Computed values

When intermetallic HfVSn in I4/mmm, no. 139 is calculated with BLYP, the volume is 20.4 Å^3/atom.
We ran optB88-vdW on SrMgAg5 in I-4m2 (remark: doubtful: it includes the strain energy of another functional's geometry) and found that its heat of formation is -0.24 eV/atom.